r²SCAN+rVV10//rev-vdW-DF2 gives the reaction cyclo[C(CH2CH3)CHCH(O)CHCH]* → cyclo[C(CHCH3)CHCH(O)CHCH]* + H* on Ru(10-11) (remark: not checked against measurements) a surface reaction energy ΔE, each adsorbate in its own cell of -0.75 eV. transition-state theory on optB88-vdW//r²SCAN+rVV10 predicts that the reaction [C2H3O2]* + Ru(acac)3 → acac* + [C2H3O2]Ru(acac)2 (Ru(acac)3 = tris(acetylacetonato)ruthenium) at a full inhibitor layer of acetic acid (bound by AcOH + NH2* → C2H3O2* + NH3; 4.3 per nm²), less one molecule per cell, on amorphous Si3N4 with 4.3 NH2 and 4.3 NH per nm² (1.16 nm² cell, gas at 10 Pa) (remark: not checked against measurements; its edge-sharing tetrahedra may be unusually reactive; one patch of a glass that a learned potential made; the slab has a lower form; with estimated vibrations) has a log10(net TOF / s⁻¹) at 150 °C, without competing reactions of -29.7, a log10(net TOF / s⁻¹) at 250 °C, without competing reactions of -23.2 and a log10(net TOF / s⁻¹) at 350 °C, without competing reactions of -20.0. r²SCAN with HSE06 band edges + a polaron self-interaction correction gives a Mg_Al center in wurtzite AlN (remark: may be too deep; the host's gap may be too narrow; this method missed its lab check) an ε(−1/0) − Ev of 1.07 eV and an Ec − ε(−1/0) of 4.52 eV. In experiments on AlN (P63mc), the defect level above the valence band is 510 meV, or 0.51 eV (for Mg, acceptor, approximate value, optical and electrical measurements). In experiments on AlN (wurtzite, P63mc), the defect level above the valence band is 0.51 eV (for Mg, acceptor). ωB97M-V//ωB97X-D3(BJ) gives the gas-phase dissociation RhCp(NH3)⁻ (rearranged) → RhCp⁻ + NH3 (remark: not checked against measurements; the ion is at best metastable; a dipole-bound anion wouldn't show in this basis) a 0 K dissociation energy of 0.46 eV. PBEsol on rescaled r²SCAN geometries predicts that carbon trapped by the zirconium vacancy in cubic ZrN (Fm-3m) (C with 1 N in its coordination shell, host N pushed out of the lattice sites) (remark: not checked against measurements) has an interstitial C–vacancy binding energy without zero-point correction (positive = attractive) of 1.04 eV and a trapping energy of interstitial carbon at the vacancy (positive if trapping is favourable, including r2SCAN zero-point energy) of 1.00 eV. DFT (r2SCAN) gives an O atom (neighbours Ga at 1.99 Å (which has 5 O), In at 2.06 Å (4 O), In at 2.07 Å (5 O); 3.16 Å from the defect) at an O vacancy (charge 0; the missing O was bonded to 2 In, 1 Ga and 1 Zn; nearest metals Zn at 1.8 Å, In at 1.9 Å, In at 2.7 Å, Ga at 3.3 Å and Ga at 3.5 Å) in amorphous InGaZnO₄ generated with a cooling rate of 270 K/ps (remark: not checked against measurements; a learned potential made the glass; includes a lasting rearrangement of the glass; with the core hole its sign may differ) an O 1s binding energy shift in the initial-state approximation, relative to the O mean in the pristine film of 0.01 eV and an initial-state O 1s core-level shift (CLS) from the same atom's binding energy in the pristine structure of -0.46 eV. r²SCAN+rVV10 gives 1,2,4-triazole adsorbed on methylated amorphous SiO₂ with 2.8 × 10¹⁴ Si-CH₃/cm² and 1.4 × 10¹⁴ OH/cm² (SiOCH model) (1.45 nm² supercell) (remark: not checked against measurements; one patch of a glass that a learned potential made; the slab may have a lower form) a molecular adsorption energy (negative if bound) of -0.99 eV. r²SCAN on r²SCAN+rVV10 geometries predicts that intact adsorbed GeF4 on hydroxylated α-Al₂O₃(0001) termination with 15.3 μ-OH/nm² (at a coverage of 0.73/nm²) has a ΔE_vac (adsorbate-covered minus adsorbate-free surface) of 1.12 eV. rev-vdW-DF2//r²SCAN+rVV10 gives the etch step HCl(g) → Cl (on 1 Mo) + H (on 1 N) (HCl splitting its H-Cl bond, starting over Mo and N) on bare (001) surface of β-Mo₂N (1.44 nm² surface cell) (remark: not checked against measurements; its electronic state is in doubt; r2SCAN+rVV10's magnetism here may be an artefact; the surface is metastable, as it has a lower form) a reactant adsorption energy before reaction (negative means binding) of -0.40 eV and a reaction energy from the separated reactants to the product of -0.97 eV. ωB97M-V//ωB97X-D3(BJ) predicts that gaseous GeMe(OMe)3 (name: trimethoxy(methyl)germane) (remark: not checked against measurements) has a first vertical ionization energy of 9.99 eV and an adiabatic ionization potential of 9.22 eV. r²SCAN+rVV10 gives a freestanding anatase-phase (I41/amd) TiO₂ nanosheet with (001) faces and 6 cation layers ((2×2) surface cell of 57 Å², 3 H₂O adsorbed per side) (remark: not checked against measurements) a layer-averaged bond length for cation layer 1 (layer 1 outermost, both faces averaged) of 1.926 angstrom, a layer-averaged bond length for cation layer 2 (layer 1 outermost, both faces averaged) of 1.944 angstrom and a layer-averaged bond length for cation layer 3 (layer 1 outermost, both faces averaged) of 1.945 angstrom. B2GP-PLYP-D3(BJ)//ωB97X-D3(BJ) predicts that the loss of H⁻ from SiH₂I on gas-phase electron attachment to leave neutral SiHI (remark: not checked against measurements) has a thermodynamic threshold (T = 0 K) of 1.99 eV.